First-principles data

| formula | method | remark | perfect-crystal cleavage energy for the planes of the boundary [J/m2] |
|---|---|---|---|
| Σ43 (556)[1-10] symmetric tilt grain boundary in bcc Ta | DFT-r2SCAN | not checked against measurements | 5.94 |